Compound	Space group	System	Functional	Remark	Result
(11-20) KIrS2 surface	No. 164	7.3-Å-thick slab	MS-PBEl	-	calculated Eg 0.64 eV
Ba3Sr3BiSb2Cl3	No. 8	-	GGA-PBEsol	-	bulk modulus B 22 GPa
Sc4SbAs3O12	R3m	-	GGA-PBEsol	-	hole conductivity effective mass (directional harmonic mean) 1.791 m₀; Hill shear modulus 31.62 GPa; Young's modulus (Voigt–Reuss–Hill average) 84.81 GPa; stiffness matrix element C11 181.0 GPa; stiffness matrix element C12 102.8 GPa; stiffness matrix element C13 51.94 GPa
Cu3AsS4	No. 215	molybdenum on the copper site (MoCu), substitution level 1/12	PET-OMAD-S (machine-learned potential)	-	energy of substitution 0.00 eV
Ge2Sb4STe7	No. 8	-	rVV10	-	cell parameter a 7.459 Å; lattice constant b 4.306 Å; lattice parameter c 27.59 Å
TaTi4C5	No. 87	-	r²SCAN	-	cell parameter a 6.889 Å; lattice parameter c 4.360 Å; ρ 6.942 g/cm3; avg. NN distance rNN 2.164 Å; shortest nearest-neighbor distance 2.160 Å
Pd3Ni3In14	No. 160	lead on the indium site (PbIn) (next to 4 In and 3 Ni), substitution level 1/28	r2SCAN+SOC	doubtful: the k-mesh, or the interpolation on it, may be too coarse	average DOS within approximately ±0.4 eV of the Fermi level 0.236 states/eV per atom
Pd2Ag7	P-31m	Au substituting for Ag (next to 10 Ag and 2 Pd), 1 in 21	AM05	doubtful	average DOS within approximately ±0.4 eV of the Fermi level 0.359 states/eV per atom